1. clean (110) surface of molybdenum, full inhibitor layer of pentanenitrile (bound by BuCN → C5H8N* + ½ H2), 1.54 nm² surface unit cell, packing density 2.6 molecules/nm²: r²SCAN+rVV10 mean carbon-molybdenum bond length to the surface 2.35 Å, mean nitrogen-molybdenum bond length to the surface 2.09 Å, mean net Bader charge of the largest adsorbed fragment per molecule -1.84 e, dipole moment change per cell with respect to the uninhibited surface (positive end outward = positive) 1.13 e Å